Computed values

compound  symmetry  theory  formation enthalpy [eV per atom]
orthorhombic KMo2O4F5  Pmn2_1  HSE06+D3  -2.4
triclinic Mg16Sb8N23Cl  P1  r2SCANh  -0.5
tetragonal CaCu3Zn3N  I4/mmm  DFT (r2SCAN)  -0.3
hexagonal Sc5Bi3  P6_3/mcm  r2SCAN+rVV10  -0.7
Ba3Ge4Te  I4/mcm  HSEsol  -0.9
Zn3BeS4  Pmn21  r2SCAN+rVV10  -1.0
monoclinic RbCu2PaS4  C2/m  DFT (r2SCAN)  -1.3
rhombohedral Ca3LaAsTe2Se  R3m  r2SCAN+rVV10  -2.0
tetragonal Cd3BeS4  I-42m  DFT (r2SCAN)  -0.9
monoclinic Zr2GeO6  C2/c  DFT (r2SCAN)  -3.1
tetragonal Nb3Au  P4/nmm  DFT-PBEsol  -0.1
rhombohedral CsTlMgSnO4  R3  hybrid DFT (HSE06)  -1.6